DFT results

compound, symmetry, theory, bulk modulus [GPa]
Mg1 Rh8 Y3, "R3m, no. 160", DFT (r2SCAN), 166
Ge3 La3 Si1, "Imm2, no. 44", DFT (r2SCAN), 73
Hf1 Zn6 Zr5, "Cmmm, no. 65", DFT (r2SCAN), 116
Mo1 Ti2 Zn1, "Fm-3m, no. 225", DFT (r2SCAN), 155
Ge1 Mn4 S8, "F222, no. 22", DFT (r2SCAN), 26
FeNi6Ga, P4/mmm, DFT (r2SCAN), 206
O5 Sc2 Sr2, "C2/m, no. 12", DFT (r2SCAN), 88
LiB6C, Amm2, DFT (r2SCAN), 203
Hf1 Mn1 O6 V2, "P1, no. 1", r²SCAN+U, 189
B2 Co4 Nb1, "Cmmm, no. 65", DFT (r2SCAN), 256
FeS2O6, P-1, r²SCAN+U, 34
C10H8Cl2CuN2, "P-1, no. 2", r²SCAN+rVV10, 16